{"formula": "TiNbMoZn", "sg": "P4mm, #99", "xc": "PET-OMat-S (machine-learned potential)", "remark": "without LO-TO splitting", "highest phonon wavenumber at q = 0 (without LO–TO splitting) [cm^-1]": 258}